YFe4As2 (space group P42/mnm), (100) surface, 3.6 Å film by MS-PBEl (remark: doubtful: it includes the strain energy of another functional's geometry) -> surface formation energy 1.44 J m⁻²
CaAu₄Ag₂ (101) surface (space group No. 139), 12.8 Å film by DFT-LDA (remark: doubtful: it includes the strain energy of another functional's geometry) -> surface formation energy 1.28 J m⁻²
InAlBSb₃ (010) surface (space group No. 44), 4.2 Å film by r²SCAN -> surface formation energy 0.44 J m⁻²
Co₄PdNi (110) surface (space group No. 38), 6.4 Å film by AM05 (remark: doubtful: it includes the strain energy of another functional's geometry) -> surface formation energy 2.81 J m⁻²
CrP4 (space group C2/c), (001) surface, 10.6 Å film by HSE (remark: doubtful: it includes the strain energy of another functional's geometry) -> surface formation energy 0.47 J m⁻²
Cs₃GaF₆ (112̄0) surface (space group No. 148), 6.7 Å film by r²SCAN+SOC (remark: doubtful: it includes the strain energy of another functional's geometry) -> surface formation energy 0.24 J m⁻²
ordered ZnS₀.₂₅Se₀.₇₅ (112̄0) surface (space group No. 156), 7.9 Å film by PET-OMat-S (machine-learned potential) -> surface formation energy 0.26 J m⁻²
VAl12 (space group Im-3), (001) surface, 3.8 Å film by r²SCAN+rVV10 -> surface formation energy 1.32 J m⁻²
PdAs₂O₆ (112̄0) surface (space group No. 162), 4.9 Å film by GGA-PBEsol (remark: doubtful: the reference from which the result counts may be unsound) -> surface formation energy 0.47 J m⁻²
Ti₂Nb₃N₅ (110) surface (space group No. 139), 6.5 Å film by HSE (remark: doubtful: it includes the strain energy of another functional's geometry) -> surface formation energy 1.46 J m⁻²
Sc₄Rh₅In (110) surface (space group No. 123), 9.1 Å film by r²SCAN -> surface formation energy 1.66 J m⁻²
CoAu8 (space group I4/mmm), (100) surface, 8.7 Å film by PET-OMat-S (machine-learned potential) (remark: not the ground state) -> surface formation energy 0.92 J m⁻²
Sc₄Pd₂CuIn (101̄0) surface (space group No. 166), 4.1 Å film by HSE (remark: doubtful: it includes the strain energy of another functional's geometry) -> surface formation energy 1.38 J m⁻²
Ir₂PdSi₂ (100) surface (space group No. 127), 10.5 Å film by r²SCAN -> surface formation energy 2.21 J m⁻²
MgZr₃N₄ (100) surface (space group No. 139), 4.5 Å film by MACE-MPA-0 (machine-learned potential) -> surface formation energy 1.23 J m⁻²
V₂Rh₃ (001) surface (space group No. 71), 6.9 Å film by HSEsol (remark: doubtful: it includes the strain energy of another functional's geometry) -> surface formation energy 2.53 J m⁻²
TlCdSbBr₆ (112̄0) surface (space group No. 149), 14.3 Å film by HSE -> surface formation energy 0.06 J m⁻²
CaMgTaN3 (space group P21/m), (001) surface, 7.7 Å film by r²SCAN -> surface formation energy 1.85 J m⁻²
TiPd8 (space group I4/mmm), (001) surface, 5.8 Å film by MACE-MPA-0 (machine-learned potential) -> surface formation energy 1.66 J m⁻²
Ni3Sn4 (space group R-3m), (0001) surface, 8.7 Å film by DFT-LDA (remark: doubtful: it includes the strain energy of another functional's geometry) -> surface formation energy 0.98 J m⁻²
B2 YAl (110) surface, 12.6 Å film by vdW-DF3-opt1 (remark: doubtful: it includes the strain energy of another functional's geometry) -> surface formation energy 1.30 J m⁻²
YTi₂Co₂ (100) surface (space group No. 139), 8.2 Å film by GGA-PBEsol -> surface formation energy 2.00 J m⁻²
Y₄CoPd (001) surface (space group No. 15), 10.2 Å film by DFT-LDA (remark: doubtful: it includes the strain energy of another functional's geometry) -> surface formation energy 1.35 J m⁻²
RuAsSe (110) surface (space group No. 14), 8.2 Å film by HSE (remark: doubtful: it includes the strain energy of another functional's geometry) -> surface formation energy 1.32 J m⁻²
CuHfP₂ (101) surface (space group No. 129), 9.9 Å film by r²SCAN+SOC -> surface formation energy 1.33 J m⁻²
Al5P4Sb (space group I-4), (100) surface, 17.7 Å film by HISS+SOC (remark: doubtful: it includes the strain energy of another functional's geometry) -> surface formation energy 1.56 J m⁻²
orthorhombic AgInSe₂ (100) surface, 7.3 Å film by r²SCAN -> surface formation energy 0.31 J m⁻²
Co₃Si (100) surface (space group No. 63), 9.3 Å film by r²SCAN -> surface formation energy 2.89 J m⁻²
Sc₄SbTe₃ (100) surface (space group No. 139), 11.6 Å film by DFT-LDA (remark: doubtful: it includes the strain energy of another functional's geometry) -> surface formation energy 0.57 J m⁻²
Ca₅Au₂ (001) surface (space group No. 15), 3.8 Å film by GGA-PBEsol -> surface formation energy 0.65 J m⁻²
Y₂Cu₂O₅ (010) surface (space group No. 12), 3.9 Å film by r²SCAN -> surface formation energy 1.27 J m⁻²
Ag5Cu3 (space group I4mm), (100) surface, 9.9 Å film by EAM (force field) -> surface formation energy 1.02 J m⁻²